{"compound": "magnesium cyanamide", "space_group": "P6_3/mmc, no. 194", "system": "-3.6% uniaxial strain along [1-100], other dimensions held", "method": "r2SCAN", "energy relative to the unstrained cell [meV/atom]": 8.072, "uniaxial stress, positive in tension [GPa]": -6.330}
{"compound": "Zr2RuHg", "space_group": "P4/mmm, no. 123", "method": "revTPSS", "density of states within about 0.2 eV of the Fermi level [states/eV per atom]": 0.701, "mean Fermi velocity [10⁵ m/s]": 3.474}
{"compound": "W2Se3Te", "space_group": "Imm2, no. 44", "method": "rVV10", "volume [Å³/atom]": 23}
{"compound": "V3PdN", "space_group": "Pm-3m, no. 221", "method": "GAM", "volume [Å³/atom]": 12}
{"compound": "Sc3TiIn4", "space_group": "I4/mmm, no. 139", "system": "on the lattice of LuSc3In4", "method": "optB88-vdW", "density of states within about 0.2 eV of the Fermi level [states/eV per atom]": 0.762, "spin polarisation near the Fermi level [%]": 17.51, "largest spin moment on one atom [μB]": 0.980}
{"compound": "CaYCo2Ge2", "space_group": "P-3m1, no. 164", "method": "LDA", "density of states within about 0.2 eV of the Fermi level [states/eV per atom]": 0.813}
{"compound": "AuPt2", "space_group": "P-3m1, no. 164", "system": "on the lattice of IrPt2", "method": "PBEsol", "theoretical band gap [eV]": 0.0}
{"compound": "LuHfSbO6", "space_group": "P312, no. 149", "method": "r²SCAN+D3(BJ)-ATM", "theoretical band gap [eV]": 3.9}
{"compound": "Hf2CN4", "space_group": "P-3m1", "method": "LDA", "elastic constant C13 [GPa]": 128.5, "elastic constant C33 [GPa]": 361.4, "elastic constant C44 [GPa]": 11.24, "Poisson's ratio (Hill average)": 0.425, "longitudinal speed of sound in a polycrystal [km/s]": 5.223, "transverse speed of sound in a polycrystal [km/s]": 1.881}
{"compound": "Hf2SnS4Se2", "space_group": "P-3m1, no. 164", "system": "+5.4% shear strain between [0001] and [1-100]", "method": "vdW-DF-cx", "energy relative to the unstrained cell [meV/atom]": 1.602, "shear stress [GPa]": 0.375}
{"compound": "ZrInZn2", "space_group": "I-4m2, no. 119", "method": "PBEsol", "theoretical band gap [eV]": 0.0}
{"compound": "CaTiO3", "space_group": "R-3", "method": "LDA", "remark": "doubtful: it includes the strain energy of another functional's geometry", "formation energy [eV/atom]": -3.5, "lab value": "CaTiO3 (Pnma): formation enthalpy = -1660.6 kJ/mol (298 K)"}
{"compound": "BaMgZnGa2", "space_group": "I-4m2, no. 119", "system": "-1% uniaxial strain along [110]", "method": "PBEsol", "volume [Å³/atom]": 23}
{"compound": "LaIr", "space_group": "R-3m", "method": "HSEsol", "lowest optical phonon at the zone centre (negative if imaginary) [cm⁻¹]": 59.83}
{"compound": "ZnRuGa", "space_group": "Pmmm, no. 47", "method": "HSE06", "density of states within about 0.2 eV of the Fermi level [states/eV per atom]": 0.399, "mean Fermi velocity [10⁵ m/s]": 6.532, "shear modulus (Hill average) [GPa]": 60.25, "Young's modulus (Hill average) [GPa]": 156.6, "Poisson's ratio (Hill average)": 0.300, "longitudinal speed of sound in a polycrystal [km/s]": 5.192}
{"compound": "Co2MnFe", "space_group": "P4/mmm, no. 123", "method": "r2SCAN", "density of states within about 0.4 eV of the Fermi level [states/eV per atom]": 0.523, "spin polarisation near the Fermi level [%]": 19.85, "highest zone-centre vibration of the computed cell [cm⁻¹]": 327.1, "largest spin moment on one atom [μB]": 3.171}